formula & method & remark & result \\
\hline
single bismuth atom on the (100) face of aluminum & r²SCAN+rVV10 & this method missed its lab check on barriers & minimum activation energy for surface diffusion by hopping 0.671 eV \\
single W adatom on one layer of pseudomorphic Ru on Cu(111) & PBEsol & not checked against measurements; the adatom is metastable, as it's lower once it enters or rearranges the surface; it may sink or react before it hops; the adatom is partly embedded, or the surface buckles under it; the added element's arrangement is assumed & minimum activation energy for surface diffusion by hopping 0.592 eV \\
a single Pt adatom on Ir(111) under 3% of biaxial compression & RPBE & not checked against measurements & minimum activation energy for surface diffusion by hopping 0.247 eV \\
a single Al adatom on Rh(110) & PBEsol & the same calculation in r2SCAN+rVV10 missed its lab check on barriers & minimum activation energy for surface diffusion by hopping 0.288 eV; hopping diffusion barrier E$_{hop}$ along the next-easiest direction after the easiest 1.494 eV; exchange diffusion barrier with a surface atom 0.714 eV \\
a single Ni adatom on Ti(0001) under 3% of biaxial tension & RPBE & not checked against measurements; the adatom is metastable, as it's lower once it enters or rearranges the surface & minimum activation energy for surface diffusion by hopping 0.140 eV \\
a single H adatom on Au(111) & r²SCAN+rVV10 & this method missed its lab check on barriers & minimum activation energy for surface diffusion by hopping 0.041 eV \\
a single Mo adatom on two layers of pseudomorphic Ag on Pt(111) & r²SCAN+rVV10 & not checked against measurements; the slab's magnetism may be an artefact; the added element's arrangement is assumed & minimum activation energy for surface diffusion by hopping 0.019 eV \\
single chromium atom on the (110) face of tantalum & PBEsol & the same calculation in r2SCAN+rVV10 missed its lab check on barriers & minimum activation energy for surface diffusion by hopping 0.366 eV \\
a single S adatom on bare β-Si3N4(0001) & HSE06//r²SCAN+rVV10 & the same calculation in r2SCAN+rVV10 missed its lab check on barriers; the adatom is metastable, as it's lower once it enters or rearranges the surface; it may sink or react before it hops; the surface is metastable, as it has a lower form & minimum activation energy for surface diffusion by hopping 1.601 eV \\
single Sb atom adsorbed on Ru(0001) with a monolayer of H in the fcc hollow sites & rev-vdW-DF2 & the same calculation in r2SCAN+rVV10 missed its lab check on barriers & minimum activation energy for surface diffusion by hopping 0.975 eV \\
a single Bi adatom on monolayer WS2 & PBEsol & the same calculation in r2SCAN+rVV10 missed its lab check on barriers; a closer site of lower spin may have been missed & minimum activation energy for surface diffusion by hopping 0.036 eV \\